Computed values

wurtzite aluminium nitride (space group No. 186), zinc-on-aluminum substitution adjacent to a zinc-on-aluminum substitution (Zn(Al)–Zn(Al)), charge +1, spin 3/2, about Cs symmetry, nucleus: Al with 4 N at 1.87 to 1.91 Å, 1.91 Å from the atom with the most spin, mean of 2 alike, the lower in isotropic coupling's size of 2 such; PBEsol on HSE06 geometries (remark: the isotropic part lacks core polarization); isotropic ²⁷Al hyperfine coupling a: -5.23 MHz; axial ²⁷Al hyperfine coupling b (A∥ = a + 2b): 0.33 MHz